Relaxed structures from a DFT study of gaseous LaCl3(PMe3); name: trichloro(trimethylphosphine)lanthanum

They can include metastable forms and fragments. An ion may have rearranged or come apart. Learned potentials proposed many of the starting structures.

The neutral form of LaCl3(PMe3) (3 C, 3 Cl, 9 H, 1 La and 1 P atoms, singlet), relaxed in ωB97X-D3(BJ):
17
pbc="F F F"
La -2.742 0.382 0.759
Cl -1.969 2.874 1.068
Cl -3.27 -0.491 -1.662
Cl -2.18 -1.369 2.635
C 1.235 0.468 1.275
P 0.043 -0.01 -0.01
C 0.532 0.951 -1.472
C 0.47 -1.727 -0.419
H 1.047 -0.132 2.177
H 1.083 1.528 1.525
H 2.271 0.312 0.939
H 0.37 2.019 -1.265
H -0.107 0.661 -2.319
H 1.588 0.781 -1.731
H 1.528 -1.821 -0.709
H -0.169 -2.067 -1.247
H 0.27 -2.361 0.457

The cation of LaCl3(PMe3) (3 C, 3 Cl, 9 H, 1 La and 1 P atoms, charge +1, doublet), relaxed in ωB97X-D3(BJ):
17
pbc="F F F"
La -0.383 2.308 2.311
Cl -2.232 2.216 0.515
Cl -0.278 -0.133 3.148
Cl 1.755 2.498 0.881
C 1.528 -1.003 0.243
P 0.017 -0.104 -0.099
C 0.115 0.704 -1.694
C -1.395 -1.205 -0.043
H 1.66 -1.76 -0.548
H 2.379 -0.309 0.239
H 1.451 -1.495 1.221
H 0.981 1.379 -1.714
H -0.806 1.273 -1.877
H 0.231 -0.077 -2.464
H -2.314 -0.637 -0.24
H -1.454 -1.682 0.944
H -1.257 -1.973 -0.823

The anion of LaCl3(PMe3) (3 C, 3 Cl, 9 H, 1 La and 1 P atoms, charge -1, doublet), relaxed in ωB97X-D3(BJ):
17
pbc="F F F"
La -0.478 2.332 1.643
Cl -1.473 4.58 2.782
Cl -0.706 0.155 3.243
Cl 1.882 2.742 0.373
C 1.373 -0.998 0.311
P -0.124 -0.055 -0.162
C 0.168 0.206 -1.947
C -1.39 -1.374 -0.158
H 1.528 -1.88 -0.333
H 2.243 -0.328 0.239
H 1.266 -1.318 1.358
H 0.997 0.921 -2.057
H -0.73 0.652 -2.399
H 0.416 -0.735 -2.467
H -2.333 -0.972 -0.556
H -1.561 -1.68 0.885
H -1.078 -2.246 -0.756

The neutral form of LaCl2(PMe3) (3 C, 2 Cl, 9 H, 1 La and 1 P atoms, doublet), relaxed in ωB97X-D3(BJ):
16
pbc="F F F"
La 0.536 -2.474 1.777
Cl 2.969 -1.704 1.107
Cl -1.497 -3.271 0.299
C 0.426 -0.366 -1.467
P -0.039 -0.036 0.263
C -1.765 0.523 0.137
C 0.893 1.47 0.673
H -0.162 -1.219 -1.839
H 0.241 0.512 -2.105
H 1.493 -0.63 -1.506
H -1.864 1.353 -0.579
H -2.118 0.851 1.125
H -2.386 -0.324 -0.188
H 1.965 1.226 0.69
H 0.706 2.269 -0.062
H 0.602 1.821 1.674

The cation of LaCl2(PMe3) (3 C, 2 Cl, 9 H, 1 La and 1 P atoms, charge +1, singlet), relaxed in ωB97X-D3(BJ):
16
pbc="F F F"
La 0.043 -1.862 2.401
Cl -2.054 -2.787 1.322
Cl -0.39 0.303 3.641
C 0.331 -0.973 -1.592
P 0.245 -0.154 0.025
C -1.312 0.776 -0.004
C 1.547 1.11 0.005
H -0.489 -1.702 -1.677
H 0.234 -0.231 -2.399
H 1.289 -1.499 -1.709
H -1.333 1.445 -0.877
H -1.404 1.372 0.915
H -2.159 0.078 -0.06
H 2.539 0.64 -0.073
H 1.408 1.786 -0.852
H 1.504 1.697 0.934

The anion of LaCl2(PMe3) (3 C, 2 Cl, 9 H, 1 La and 1 P atoms, charge -1, triplet), relaxed in ωB97X-D3(BJ):
16
pbc="F F F"
La 0.505 -2.48 1.862
Cl 2.988 -1.747 1.063
Cl -1.416 -3.347 0.157
C 0.418 -0.341 -1.439
P -0.04 -0.065 0.316
C -1.761 0.526 0.135
C 0.878 1.477 0.672
H -0.16 -1.197 -1.816
H 0.225 0.544 -2.069
H 1.487 -0.6 -1.48
H -1.843 1.335 -0.609
H -2.127 0.881 1.11
H -2.383 -0.328 -0.174
H 1.951 1.235 0.704
H 0.694 2.251 -0.091
H 0.582 1.855 1.661
